DFT results

r2SCAN+rVV10 run on Mg2HgCdTe4 in No. 82 finished: net magnetization = 0.00 μB per atom
r2SCAN meta-GGA run on CaFe2Ge2 in No. 12 finished: net magnetization = 0.00 μB per atom